Computed values

We ran r²SCAN+rVV10 on rutile TiO2 with 1 Gd for Ti and 1 Ta for Ti in 8 formula units (lowest arrangement found, stress-free, space group P1, the ideal rutile cell's axes a ≤ b) (remark: not checked against measurements; the cell is polar, so this may be a frozen ferroelectric's response; undoped rutile TiO2 comes out much too soft; includes local shifts around the defects) and found that its ionic polarization P_ion (nominal charges) is 5.0 μC/cm².